Simulation summary

compound; space group; case; functional; remark; result
NbRu2Ni; P4/mmm, tetragonal; Ti replacing Nb (TiNb), sublattice concentration 1/8; optPBE-vdW; -; density of states within about 0.4 eV of the Fermi level 0.869 states/eV per atom
Ti2AlC MAX phase; -; Y replacing Ti (YTi), sublattice concentration 1/16; vdW-DF3-opt1; -; density of states within about 0.4 eV of the Fermi level 0.465 states/eV per atom
TiIrAu; C2/m, monoclinic; -; SOGGA; -; density of states within about 0.4 eV of the Fermi level 0.604 states/eV per atom
SrY2Ag2Al7; C2/m, monoclinic; neutral Sr interstitial (Sr_i), 36-atom supercell; r²SCAN+SOC; -; density of states within about 0.4 eV of the Fermi level 0.327 states/eV per atom
CoNi3Ge4; Pm, monoclinic; neutral Co monovacancy (VCo), 32-atom supercell; PBEsol; -; density of states within about 0.4 eV of the Fermi level 0.343 states/eV per atom
La2Cu4ZnSi3; C222, orthorhombic; Al replacing Si (AlSi) (4-fold site), sublattice concentration 1/9; HISS; -; density of states within about 0.4 eV of the Fermi level 0.328 states/eV per atom
PtRh3Al4; Im-3m, cubic; -; r2SCAN; -; density of states within about 0.4 eV of the Fermi level 0.445 states/eV per atom
Mg4ScZn5; P4/mmm, tetragonal; neutral Zn monovacancy (VZn) (site 2 of 3), 40-atom supercell; HSE06; -; density of states within about 0.4 eV of the Fermi level 0.330 states/eV per atom
Ta2Nb2Ru; I4/mmm, tetragonal; Ti replacing Ta (TiTa), sublattice concentration 1/10; OFR2; -; density of states within about 0.4 eV of the Fermi level 0.682 states/eV per atom
Sc2Rh4Pt2B; I4/mmm, tetragonal; -; r²SCAN+rVV10; -; density of states within about 0.4 eV of the Fermi level 0.613 states/eV per atom
A15 Nb3Sn; Pm-3n; -; r²SCAN+rVV10; -; density of states within about 0.4 eV of the Fermi level 1.087 states/eV per atom
HfZrCSb; P-3m1, trigonal; neutral Hf monovacancy (VHf), 32-atom supercell; SG4; -; density of states within about 0.4 eV of the Fermi level 0.469 states/eV per atom
IrCoZn; I4mm, tetragonal; Fe replacing Co (FeCo), sublattice concentration 1/9; PBEsol; -; "density of states within about 0.4 eV of the Fermi level 0.992 states/eV per atom; spin polarisation near the Fermi level -5.54 %; net spin moment of the cell 11.95 μB; largest spin moment on one atom 2.192 μB"
iron monoboride; Cmcm, orthorhombic; Mo replacing Fe (MoFe), sublattice concentration 1/12; PBEsol; -; "density of states within about 0.4 eV of the Fermi level 0.742 states/eV per atom; spin polarisation near the Fermi level -38.41 %; net spin moment of the cell 14.9 μB; largest spin moment on one atom 1.455 μB"
MnPt14Pd; P4/mmm; neutral Pt vacancy (site 3 of 5), 32-atom cell; BEEF-vdW; -; "density of states within about 0.4 eV of the Fermi level 1.356 states/eV per atom; spin polarisation near the Fermi level 6.34 %; net spin moment of the cell 8.619 μB; largest spin moment on one atom 3.862 μB"
Mg5GaSn; P4/mmm, tetragonal; Hg replacing Ga (HgGa), sublattice concentration 1/8; LDA; doubtful; density of states within about 0.4 eV of the Fermi level 0.281 states/eV per atom
ScTe; P63/mmc; Na substituting for Sc, 1 in 16; AM05; -; density of states within about 0.4 eV of the Fermi level 0.630 states/eV per atom
Cu2InBi2Se2O4; I4/mmm, tetragonal; -; r2SCAN; -; density of states within about 0.4 eV of the Fermi level 0.233 states/eV per atom
La2Cu4Zn3Ga; P-4m2, tetragonal; neutral Zn monovacancy (VZn) (4-fold site), 30-atom supercell; HSE06; -; density of states within about 0.4 eV of the Fermi level 0.543 states/eV per atom
Sc3As2; Pnma, orthorhombic; -; PBEsol; -; density of states within about 0.4 eV of the Fermi level 0.816 states/eV per atom
Co2AlSi2; P-3m1; V substituting for Al, 1 in 6; r2SCAN; -; density of states within about 0.4 eV of the Fermi level 0.293 states/eV per atom
TiNbWAl9; Cm, monoclinic; Hf replacing Nb (HfNb), sublattice concentration 1/5; r2SCAN; -; density of states within about 0.4 eV of the Fermi level 0.233 states/eV per atom
HfZr2Se2Te4; P1; As substituting for Te (site 1 of 4), 1 in 16; HISS; -; density of states within about 0.4 eV of the Fermi level 0.122 states/eV per atom
V4W4Sn; Imm2; -; PBEsol; -; "density of states within about 0.4 eV of the Fermi level 0.906 states/eV per atom; energy of mixing from V8Sn and W8Sn in the I4/mmm structure -21.99 meV/atom"
Si4C; I4_1/amd, tetragonal; As replacing Si (AsSi) (next to 2 C), sublattice concentration 1/40; GFN1-xTB (tight binding); -; density of states within about 0.4 eV of the Fermi level 0.154 states/eV per atom
Au3In; Pm-3m, cubic; neutral N interstitial (N_i), 32-atom supercell; r²SCAN+SOC; -; density of states within about 0.4 eV of the Fermi level 0.329 states/eV per atom
Hf3Ge; P1, triclinic; neutral Ge monovacancy (VGe), 32-atom supercell; PBEsol; -; density of states within about 0.4 eV of the Fermi level 0.927 states/eV per atom
CSi7; P-4m2, tetragonal; neutral C monovacancy (VC), 32-atom supercell; GFN1-xTB (tight binding); -; density of states within about 0.4 eV of the Fermi level 0.160 states/eV per atom
B2 IrAl; Pm-3m, cubic; Ti replacing Al (TiAl), sublattice concentration 1/16; r²SCAN-L; doubtful: the average over energy may be far from the value at the Fermi level itself, and can even change the other way; density of states within about 0.4 eV of the Fermi level 0.466 states/eV per atom
SrPtAu11; P-1, triclinic; -; vdW-DF3-opt1; -; density of states within about 0.4 eV of the Fermi level 0.292 states/eV per atom
Ta5AlSi2; Fmmm; In substituting for Al, 1 in 4; rMS-RPBEl; -; density of states within about 0.4 eV of the Fermi level 0.292 states/eV per atom
ScHf3Al8; P3m1, trigonal; Pb replacing Al (PbAl) (site 3 of 4), sublattice concentration 1/24; BLYP; -; density of states within about 0.4 eV of the Fermi level 0.410 states/eV per atom